First-principles data

- interstitial H near the interface of pseudomorphic Si on Si0.75Ge0.25(001), 8.2 Å into the Si0.75Ge0.25 from interface 1, bonded to 2 Si at charge +1, bonded to 1 Si at charge -1: HISS (remark: one site in one model; the same calculation in HSE06 missed its lab check) transition level above valence band of Si0.75Ge0.25 (+1/-1) 0.77 eV
- H interstitial near the interface of SiO2 and Si0.75Ge0.25(110) strained to Si, 0.1 Å into the Si0.75Ge0.25 from interface 2, bonded to 1 O at charge +1, bonded to 1 Si at charge -1: HSE (remark: one site in one model; a metastable level; this method missed its lab check) transition level above valence band of Si0.75Ge0.25 (0/-1) 0.23 eV, transition level below conduction band of Si0.75Ge0.25 (0/-1) 0.66 eV, transition level above valence band of amorphous SiO2 (0/-1) 4.10 eV, transition level below conduction band of amorphous SiO2 (0/-1) 3.37 eV
- O vacancy with added H near the interface of HfO2/SiO2 on Si0.75Ge0.25(001) strained to Si, 0.1 Å into the amorphous SiO2 from interface 1, the upper (001) face of Si0.75Ge0.25 against SiO2: TASK (remark: one site in one model; the same calculation in HSE06 missed its lab check) transition level above valence band of Si0.75Ge0.25 (+1/-1) 0.41 eV